Computed values

Task: estimate the HSE06+D3(BJ)//r²SCAN+rVV10 result for Al_2/β-Si3N4(0001) (bare surface) (lowest form found, unreacted with the surface) (remark: the same calculation in r2SCAN+rVV10 missed its lab check; the program warned about an electronic state; the surface is metastable, as it has a lower form).
Answer: binding energy per atom relative to isolated adatoms (positive = bound) -0.66 eV and single-atom removal energy, referenced to an isolated adatom on the surface -1.33 eV

Task: estimate the r²SCAN result for a Zn atom (bonded to 5 O; to 4 O without the defect; 3.39 Å from the defect) at interstitial H (charge +1; as a hydroxyl; nearest metals Zn at 2.5 Å, In at 2.6 Å, In at 2.7 Å, In at 3.1 Å and Ga at 3.2 Å) in In-Ga-Zn oxide (amorphous, 5:1:6 metal atomic ratio) (remark: not checked against measurements; a learned potential made the glass; without the cell's charged background, about 0.2 eV higher per unit of positive charge; with the core hole its sign may differ).
Answer: Zn 1s binding energy shift without final-state effects, relative to the Zn average in the defect-free film 0.27 eV and initial-state contribution to the Zn 1s binding energy shift, referenced to the same atom with no defect present 0.04 eV

Task: estimate the ωB97M-V/SMD//B3LYP-D4 result for the first transition state in the aqueous cleavage of the Si-O bond of Si(OH)2(O⁻)-OSiH3 (a cluster model of SiO2 in an alkali) by water (3 further explicit waters, in pure water, associative path; at this point: Si-O forms).
Answer: Si–O(leaving group) Wiberg bond index 0.64, intrinsic atomic orbital (IAO) charge on the Si center 1.89 e, charge of the departing O atom in the intrinsic atomic orbital basis -1.04 e and Si-O WBO (bond being formed) 0.20

Q: What does ωB97M-V/SMD//B3LYP-D4 give for the reaction in water of the H2PO4⁻ anion with the silicon nitride model compound Si(NH2)3-NH2 to break the Si–N bond (3 further explicit waters, etchant at 1 mol/L, associative path) (remark: this method missed its lab check)?
A: The ΔGRC relative to isolated reactants (T = 25 °C) is 8.4 kJ/mol, the ΔG of TS1 for Si-O bond formation at 25 °C with respect to the separate reactants is 31.1 kJ/mol, the G_rel of the 1st intermediate (adduct, T = 25 °C, referenced to separated reactants) is -18.7 kJ/mol, the relative free energy at 25 °C of the adduct formed as the second intermediate, with the sum of the isolated reactants set to zero is -20.0 kJ/mol, the ΔG of TS2 vs. separated reactants (Si–N cleavage, 25 °C) is -12.7 kJ/mol and the Gibbs free energy change from the separated reactants to the product complex at 25 °C is -86.1 kJ/mol.

Q: What does HISS give for Ga_{Si} in alpha-quartz silica (net spin 2 μB at charge +1 and 1 μB at charge 0, in a metastable form at charge 0)?
A: The ΔQ (+1/0) is 2.43 amu^½ Å and the peak atomic displacement for the +1/0 charge-state pair is 0.19 Å.

Task: estimate the transition-state theory on optB88-vdW//r²SCAN+rVV10 result for RuO4 adsorbed on a full inhibitor layer of iodoethane (bound by EtI → C2H4* + I* + ½ H2; 2.5 per nm²), less one molecule per cell, on clean Ru(0001) (1.57 nm² cell, gas at 10 Pa) (remark: not checked against measurements; with estimated vibrations).
Answer: log10 θeq of the intact molecule at 250 °C, neglecting reactions 0.0

Task: estimate the PBEsol ΔSCF on r²SCAN+rVV10 geometries result for a Cl atom (bonded to Mo) of intact adsorbed MoOCl4 on clean (110) surface of NiAl (coverage 1.08 per nm²) (remark: its lab check passed, but had no case like this; may be in another magnetic state; at best metastable, as a reacted form is lower; a charge-transfer final state, so the main line may lie higher).
Answer: Fermi-referenced Cl 2p3/2 XPS binding energy calibrated to a single measured peak 197.70 eV

Q: What does B3LYP-D4/C-PCM give for the second intermediate in the aqueous cleavage of the In-O bond of In(OH)2(H2O)-OGa(OH)2(H2O) (a cluster model of an oxide of In, Ga, Zn or Sn, such as IGZO or ITO) by HF2⁻ (3 further explicit waters, etchant at 1 mol/L, a path on which the metal first binds the new group; at this point: with the bond whole and a new group other than water on the metal)?
A: The In-O bond distance (bond to the leaving group) is 2.204 Å.

Task: estimate the ωB97M-V/SMD//B3LYP-D4 result for the second transition state in the aqueous cleavage of the Si-Si bond of SiH2(OH)-Si(SiH3)3 (a cluster model of silicon) by water (3 further explicit waters, in pure water, direct path with no adduct; at this point: H transfer).
Answer: intrinsic atomic orbital (IAO) charge on the Si center 1.39 e and charge of the departing Si atom in the intrinsic atomic orbital basis -0.41 e

Task: estimate the r²SCAN+rVV10 result for the reaction Si-H* + BuSH → Si-SBu* + H2 (BuSH = butanethiol) on fully H-covered 4H-SiC(0001) with one adatom on each top Si site (0.98 nm² cell) (remark: on the hexagonally stacked one of this polytype's two terraces).
Answer: Bader partial charge on the reacting Si atom in the transition-state structure 2.72 e and Bader partial charge on the reacting S atom in the transition-state structure -0.36 e

Q: What does harmonic transition-state theory on RPBE//rev-vdW-DF2 give for COOH* → CO* + OH* on Si-terminated NbSi2(10-12) (remark: the surface itself rearranges)?
A: The log10 of the forward rate constant in s⁻¹ at 200 °C is 4.0, the log10 of the forward rate constant in s⁻¹ at 300 °C is 5.7, the log10 of the forward rate constant in s⁻¹ at 400 °C is 6.9 and the log10 of the reverse rate coefficient in s⁻¹ per surface site at 300 °C, for unit coverages of the reacting species is -6.4.

Q: What does r²SCAN+rVV10 give for an Pd atom adsorbed on divacancy-defective free-standing graphene (where it lands, in a periodic sheet of 70 atoms)?
A: The work function on the side with the atom is 4.51 eV.